HSE06 on r2SCAN+rVV10 geometries run on Sr-substituted Pbca Hf0.5Zr0.5O2 (antipolar orthorhombic), Sr/(all cations) = 3.12%, compensating O vacancy site fraction = 1.56%, lattice-matched to the polar phase's (111) plane under -3% biaxial strain, own minimum-energy orientation, cation disorder from a single Zr16Hf15SrO63 SQS (remark: not checked against measurements) finished: calculated bandgap (counting any defect levels) = 5.63 eV
rev-vdW-DF2 with spin-orbit coupling run on bilayer of GaSe-type Ga2SeTe (Te-Ga-Ga-Se from the bottom) on SnSe2 in AbC AccA stacking, bottom-up stacking notation, uppercase anions, strained into a commensurate 1×1 cell (remark: not checked against measurements; rough, as the gap is nearly or fully closed; a negative gap means that bands overlap) finished: calculated bandgap = -0.28 eV
r2SCAN meta-GGA run on polar orthorhombic (Pca21) Hf0.5Zr0.5O2 with Ba on 3.12% of the cation sites and compensating vacancies on 1.56% of the O sites, clamped to the polar phase's (001) plane at +1% biaxial strain, in its own lowest orientation, one quasi-random Zr16Hf15BaO63 cell (remark: not checked against measurements) finished: calculated bandgap (counting any defect levels) = 4.32 eV
DFT (PBEsol) run on antipolar orthorhombic (Pbca) Hf0.75Zr0.25O2 with Al on 12.5% of the cation sites and compensating vacancies on 3.12% of the O sites, stress-free, one quasi-random Hf21Zr7Al4O62 cell (remark: not checked against measurements) finished: calculated bandgap (counting any defect levels) = 3.88 eV
DFT (PBEsol) run on tetragonal (P42/nmc) Hf0.5Zr0.5O2 with Mg on 6.25% of the cation sites and Nb on 12.5% of the cation sites, stress-free, one quasi-random Hf13Zr13Nb4Mg2O64 cell (remark: not checked against measurements; the tetragonal cell is distorted, and is tetragonal only on average) finished: calculated bandgap (counting any defect levels) = 3.03 eV
DFT-LDA run on antiparallel bilayer of boron phosphide in Ab Ba stacking, stacking written from the bottom layer up, anion sites capitalized (remark: not checked against measurements) finished: calculated bandgap = 0.78 eV
HSE06 on r2SCAN+rVV10 geometries run on layered hexagonal Al0.67Sc0.33N co-doped with 2.08 cat% Zn and 2.08 cat% Hf, held flat, zero pressure, one Al30Sc16HfZnN48 SQS (remark: this method missed its lab check) finished: calculated bandgap (counting any defect levels) = 2.83 eV
HSE06 hybrid DFT run on wurtzite GaN with P on 2.08% of the anion sites, stress-free, Ga48PN47 cell (remark: this method missed its lab check) finished: calculated bandgap (counting any defect levels) = 2.87 eV
HSE06 on r2SCAN+rVV10 geometries run on scandium- and tungsten-codoped Hf0.5Zr0.5O2, space group Pbcn (No. 60), cation-site fractions 12.5% Sc and 6.25% W, zero pressure, one Hf13Zr13Sc4W2O64 SQS (remark: not checked against measurements) finished: calculated bandgap (counting any defect levels) = 4.28 eV
HSE06 on r2SCAN+rVV10 geometries run on antipolar orthorhombic (Pbca) HfO2 with Tm on 12.5% of the cation sites and compensating vacancies on 3.12% of the O sites, stress-free, one quasi-random Hf28Tm4O62 cell (remark: not checked against measurements; 4f levels left out) finished: calculated bandgap (counting any defect levels) = 5.46 eV
HSE06 on r2SCAN+rVV10 geometries run on polar orthorhombic (Pca21) HfO2 with Sc on 12.5% of the cation sites and compensating vacancies on 3.12% of the O sites, (001) film at -2% biaxial strain, one quasi-random Hf28Sc4O62 cell, lowest unconstrained path found for polarization reversal in 32 formula units finished: calculated bandgap (at the transition state) = 5.67 eV
HSE06 on r2SCAN+rVV10 geometries run on Ca-doped polar orthorhombic (Pca2_1) ZrO2 with Ca on 3.12% of cation sites, compensating vacancies on 1.56% and uncompensated vacancies on 3.12% of the O sites, stress-free, single Zr31CaO61 special quasirandom structure, collective polarization reversal through the Pbcm intermediate with oxygen crossing the cation planes finished: calculated bandgap (at the transition state) = 1.73 eV
HSE06 on r2SCAN+rVV10 geometries run on Ti:ZrO2 in the antipolar Pbca phase, 12.5 cation% Ti, lattice-matched to the polar phase's (111) plane under 0% biaxial strain, own minimum-energy orientation, cation disorder from a single Zr28Ti4O64 SQS (remark: not checked against measurements) finished: calculated bandgap (counting any defect levels) = 4.55 eV
r2SCAN meta-GGA run on ZrO2 in the tetragonal P42/nmc structure with 3.12% N and 3.12% Cl on the anion sublattice, supercell of Zr32O60N2Cl2, σij = 0 for all components (remark: not checked against measurements; the tetragonal cell is distorted, and is tetragonal only on average) finished: calculated bandgap (counting any defect levels) = 4.03 eV
HSE06 on r2SCAN+rVV10 geometries run on Pca2₁ ZrO2 with an uncompensated oxygen-vacancy concentration of 1.56% of the O sublattice, (111) film, 0% biaxial strain, Zr32O63 supercell, uniform switching with polar and spacer layers exchanging roles finished: calculated bandgap (at the transition state) = 2.25 eV
r2SCAN+rVV10 run on boron phosphide stacked AbA Ba on WSSe whose S, W and Se planes run from the bottom up, bottom-up stacking notation, uppercase anions, strained into a commensurate 1×1 cell (remark: not checked against measurements) finished: calculated bandgap = 1.03 eV
HSE06 on r2SCAN+rVV10 geometries run on AlN (wurtzite), Mg content 6.25% and Mo content 2.08% of cation sites, zero pressure, one Al44Mg3MoN48 SQS (remark: this method missed its lab check) finished: calculated bandgap (counting any defect levels) = 2.32 eV
HSE06 on r2SCAN+rVV10 geometries run on rutile TiO2 codoped with 2 Sc_Ti and 1 W_Ti per 16 f.u., most stable of the configurations tested, unstressed, monoclinic Cm (remark: not checked against measurements; the rutile cell can't hold a distortion that may lower it) finished: calculated bandgap = 3.33 eV
HSE06 on r2SCAN+rVV10 geometries run on polar orthorhombic (Pca21) ZrO2 with Y on 6.25% of the cation sites and H on 3.12% of the anion sites, stress-free, one quasi-random Zr30Y2O62H2 cell (remark: not checked against measurements) finished: calculated bandgap (counting any defect levels) = 5.45 eV
HSE06 on r2SCAN+rVV10 geometries run on Pca2₁ HfO2 with Ba on 3.12% and W on 3.12% of the cation sites, fully relaxed, one Hf30BaWO64 SQS, uniform switching through the tetragonal P4_2/nmc structure (remark: the tetragonal structure is distorted) finished: calculated bandgap (at the transition state) = 4.29 eV
DFT-LDA run on Bi/F co-substituted rutile TiO2 (1 Ti-site Bi and 1 O-site F per 16 f.u.), energetically lowest arrangement found, zero-stress geometry, Fmm2 (No. 42) (remark: not checked against measurements; the rutile cell can't hold a distortion that may lower it) finished: calculated bandgap = 1.51 eV
DFT-LDA run on layered hexagonal GaN co-doped with 25 cat% Ca and 25 cat% Ge, held flat, zero pressure, one Ga24Ca12Ge12N48 SQS (remark: the same calculation in HSE06 missed its lab check) finished: calculated bandgap (counting any defect levels) = 0.52 eV
HSE06 on r2SCAN+rVV10 geometries run on Zn0.67Mg0.33O:Li (rock salt, 8.33 cation% Li, 4.17% of O sites vacant for charge compensation), zero pressure, one Zn28Mg16Li4O46 SQS (remark: this method missed its lab check) finished: calculated bandgap (counting any defect levels) = 2.69 eV
HSE06 on r2SCAN+rVV10 geometries run on HfSSe on ZrS2 with the Se plane at the interface (Se-Hf-S upward), AbC AbC stacking, bottom-up stacking notation, uppercase anions, strained into a commensurate 1×1 cell (remark: not checked against measurements) finished: calculated bandgap = 1.29 eV
DFT (PBEsol) run on rock-salt SrO with 1 Mg for Sr in 16 formula units, stress-free, space group R3m (remark: not checked against measurements) finished: calculated bandgap = 3.32 eV
HSE06 on r2SCAN+rVV10 geometries run on Se-doped layered hexagonal Zn0.67Mg0.33O, held flat, with Se on 2.08% of anion sites, zero pressure, one Zn32Mg16O47Se SQS (remark: this method missed its lab check) finished: calculated bandgap (counting any defect levels) = 2.86 eV
HSE06 on r2SCAN+rVV10 geometries run on polar orthorhombic (Pca21) HfO2 with Ca on 3.12% of the cation sites and Ta on 6.25% of the cation sites, stress-free, one quasi-random Hf29Ta2CaO64 cell, uniform polarization reversal through the tetragonal structure finished: calculated bandgap (at the transition state) = 5.58 eV
DFT-LDA run on rock salt Al0.75Sc0.25N with C on 4.17% of the anion sites and O on 4.17% of the anion sites, zero pressure, one Al36Sc12C2N44O2 SQS (remark: the same calculation in HSE06 missed its lab check) finished: calculated bandgap (counting any defect levels) = 1.48 eV
HSE06 on r2SCAN+rVV10 geometries run on AlN (wurtzite), Sr content 4.17% and Si content 4.17% of cation sites, fully relaxed, one Al44Sr2Si2N48 SQS, lowest unconstrained polarization switching pathway found for 48 f.u. finished: calculated bandgap (at the transition state) = 4.20 eV
HSE06 on r2SCAN+rVV10 geometries run on HfO2 (polar orthorhombic Pca2₁) doped with Sr on 6.25% of the cation sublattice and charge-balanced by vacancies on 3.12% of O sites, lattice-matched to the polar phase's (111) plane under +2% biaxial strain, own minimum-energy orientation, cation disorder from a single Hf30Sr2O62 SQS (remark: not checked against measurements; the best-oriented polar phase is strongly distorted) finished: calculated bandgap (counting any defect levels) = 5.54 eV
HSE06 hybrid DFT run on wurtzite Zn0.67Mg0.33O with Sc on 12.5% of the cation sites and compensating vacancies on 6.25% of the cation sites, stress-free, one quasi-random Zn23Mg16Sc6O48 cell (remark: this method missed its lab check) finished: calculated bandgap (counting any defect levels) = 3.00 eV
HSE06 on r2SCAN+rVV10 geometries run on Ca-substituted Pbca Hf0.5Zr0.5O2 (antipolar orthorhombic), Ca/(all cations) = 6.25%, compensating O vacancy site fraction = 3.12%, lattice-matched to the polar phase's (111) plane under +2% biaxial strain, own minimum-energy orientation, cation disorder from a single Hf15Zr15Ca2O62 SQS (remark: not checked against measurements) finished: calculated bandgap (counting any defect levels) = 5.25 eV